DFT results

Formula; Symmetry; System; Functional; Remark; Result
W2MoSi6; C2/m; (100) surface, 17.6 Å film; DFT (LDA); -; DOS near EF (about ±0.2 eV) 0.234 states/eV per atom
WNbCN; #156; (11-20) slab, 4.4-Å-thick slab; DFT-PBEsol; -; DOS near EF (about ±0.2 eV) 0.805 states/eV per atom
Co2ThSi2; #139; (100) slab, 8.0-Å-thick slab; DFT-PBEsol; -; "DOS near EF (about ±0.2 eV) 0.572 states/eV per atom; maximum spin magnetic moment on a single atom 0.000 Bohr magnetons"
ZrSi2; -; thin (110)-oriented layer, about 7 Å thick, with tantalum in place of the outermost zirconium; revPBE; -; DOS near EF (about ±0.2 eV) 0.560 states/eV per atom
ordered Sn0.5Ge0.5; #186; -; DFT-PBEsol; doubtful; DOS near EF (about ±0.2 eV) 0.043 states/eV per atom
B2 AlCo; #221; -; DFT-PBE; -; "DOS near EF (about ±0.2 eV) 0.443 states/eV per atom; Fermi velocity averaged over the Fermi surface 3.065 10⁵ m/s"
PtVSe2Te2; #8; -; PBE+D3(BJ); -; "DOS near EF (about ±0.2 eV) 0.469 states/eV per atom; degree of spin polarisation around EF 37.38 %; maximum spin magnetic moment on a single atom 1.009 Bohr magnetons"
ordered CrP0.5As0.5; #31; (100) slab, 9.3-Å-thick slab; DFT-PBE; doubtful; DOS near EF (about ±0.2 eV) 0.991 states/eV per atom
Co; -; (0001) film, about 10 Å thick, with Ni for the outermost Co; DFT-PBE; -; "DOS near EF (about ±0.2 eV) 1.208 states/eV per atom; degree of spin polarisation around EF -74.34 %; maximum spin magnetic moment on a single atom 1.658 Bohr magnetons"
rammelsbergite (NiAs2); -; (010) slab, 14.4-Å-thick slab; DFT-PBE; -; DOS near EF (about ±0.2 eV) 0.446 states/eV per atom
Nb; -; (110) film, about 9 Å thick; DFT-PBEsol; -; DOS near EF (about ±0.2 eV) 1.347 states/eV per atom
HfZr4N5; Immm; (010) surface, 6.8 Å film; vdW-DF; doubtful; DOS near EF (about ±0.2 eV) 0.373 states/eV per atom
IrTiSi2; #11; -; DFT-PBE; -; DOS near EF (about ±0.2 eV) 0.537 states/eV per atom
PtMo; -; thin (001)-oriented layer, ~10 Å slab cut parallel to the {10-10} planes of the hexagonal parent structure; DFT (LDA); -; DOS near EF (about ±0.2 eV) 0.938 states/eV per atom
PtSb2; #164; (10-10) slab, 10.4-Å-thick slab; PBE+D3(BJ)-ATM+SOC; -; DOS near EF (about ±0.2 eV) 0.448 states/eV per atom
fluorite-type Ga2Au; -; (111) slab, 14.1-Å-thick slab; DFT (r2SCAN); -; DOS near EF (about ±0.2 eV) 0.375 states/eV per atom
ordered W0.5Mo0.5N; #156; -; DFT (r2SCAN); -; "DOS near EF (about ±0.2 eV) 0.627 states/eV per atom; Fermi velocity averaged over the Fermi surface 3.781 10⁵ m/s"
Pt2GeSi; Pmn21; (100) surface, 5.4 Å film; DFT (r2SCAN); -; DOS near EF (about ±0.2 eV) 0.446 states/eV per atom
L1₂-ordered Pt3Ag; -; -; DFT-PBE; -; "DOS near EF (about ±0.2 eV) 0.907 states/eV per atom; Fermi velocity averaged over the Fermi surface 4.303 10⁵ m/s"
Al2PdAg; #225; (110) slab, 4.4-Å-thick slab; DFT (r2SCAN); doubtful; DOS near EF (about ±0.2 eV) 0.267 states/eV per atom
Si2CGe; #160; (11-20) slab, 5.3-Å-thick slab; DFT-PBE; -; DOS near EF (about ±0.2 eV) 0.481 states/eV per atom
WP2; #36; (010) slab, 5.6-Å-thick slab; BLYP; -; DOS near EF (about ±0.2 eV) 0.776 states/eV per atom
SnGeSi; Ima2; -; RPBE; -; DOS near EF (about ±0.2 eV) 0.080 states/eV per atom
CsCl-type IrY; -; (110) slab, 9.6-Å-thick slab; DFT (r2SCAN); doubtful; DOS near EF (about ±0.2 eV) 0.475 states/eV per atom